First-principles data

At the HSE12s level, the (100) facet of RbNa2SbO4 [I-42m, tetragonal] (t_film = 8.9 Å) shows an ionization energy of 7.60 eV. According to HISS, a substitutional Hf impurity at the Ca site (Hf_Ca) (15-fold site) in Ca3Cu8Ga3 [P-1, triclinic] (substituted fraction x = 1/6) has a density of states within about 0.4 eV of the Fermi level of 0.322 states/eV per atom. At the HISS+SOC level, the (010) facet of BaAuSbSe3 [P21/m, monoclinic] (t_film = 8.1 Å) (remark: doubtful: this k-mesh is coarse for a metal) shows an electron affinity of 3.67 eV. At the PBEsol level, the (010) facet of CoPt2Ni3 [Cm, monoclinic] (t_film = 6.6 Å) shows a surface energy of 2.47 J/m2. According to PBEsol, the (110) facet of ScInMnSe3 [Cmcm, orthorhombic] (t_film = 3.7 Å) (remark: not the ground state) has a net magnetic moment of 0.80 μB/atom. According to BEEF-vdW, a substitutional Ga impurity at the Al site (Ga_Al) (site 1 of 3) in Y2Au3Al4Sn [C222, orthorhombic] (substituted fraction x = 1/12) (remark: doubtful: it includes the strain energy of another functional's geometry) has a substitution energy of 0.36 eV. At the r²SCAN level, the (001) facet of RhAsP [P21/c, monoclinic] (t_film = 11.0 Å) shows a mean distance to the nearest neighbour of 2.292 Å, a distance between the film's outermost nuclei of 9.190 Å and a shortest distance between two atoms of 2.235 Å. At the PET-OMat-S (machine-learned potential) level, a neutral native Ni interstitial (Ni_i) in SrNiSi [P4/nmm, tetragonal] (24-atom simulation cell, with respect to the elemental phases) shows a formation energy of 0.52 eV.